DFT (r2SCAN) run on Cu2 Y1 Zn5 (Immm) finished: interband ε2 (0.5 eV) = 97, interband ε2 (0.75 eV) = 59, interband ε2 (1 eV) = 40, interband ε2 (1.25 eV) = 29, interband ε2 (1.5 eV) = 18, interband ε2 (2 eV) = 11
DFT (r2SCAN) run on BiNbSe (C2/m) finished: interband ε2 (3 eV) = 14, interband ε2 (5 eV) = 9.5
DFT (r2SCAN) run on Cu1 Pd2 (I4/mmm) finished: interband ε2 (3 eV) = 9.6, interband ε2 (5 eV) = 6.1
DFT (r2SCAN) run on Cu1 Ni1 Pd1 Ti1 (I-4m2) finished: interband ε2 (3 eV) = 21, interband ε2 (5 eV) = 7.4